With transition-state theory on rev-vdW-DF2//r2SCAN+rVV10, we obtain for MoO2Cl2 adsorbed on a full inhibitor layer of butylphosphonic acid (bound by BuPO3H2 + OH* → PC4H10O3* + H2O; 3.4 per nm²), less one molecule per cell, on a-SiO2 with a surface OH coverage of 4.1 per nm² (supercell area of 1.45 nm²) (remark: not checked against measurements; one patch of a glass that a learned potential made; the slab has a lower form; with estimated vibrations) a Arrhenius activation energy of molecular desorption (400 °C) of 0.94 eV, a log10 of the rate constant of molecular desorption in s⁻¹ (250 °C) of 8.2, a log10 of the rate constant of molecular desorption in s⁻¹ (400 °C) of 10.2 and a log10 of the rate constant of molecular desorption in s⁻¹ (550 °C) of 11.5.